Compound  Space group  Case  Method  Density of states within about 0.4 eV of the Fermi level [states/eV per atom]
Ge2BiInTe5  P3m1, #156  -  rVV10  0.335
V2W6CN7  P3m1, #156  substitutional P impurity at the N site (site 7 of 7), 4.76% P substitution  r2SCAN  0.428
Mg2AgPd3Al4  P1  -  AM05  0.322
Ta6NbMo  Cmmm  neutral Nb-on-Mo antisite, 32-atom cell  TM  1.267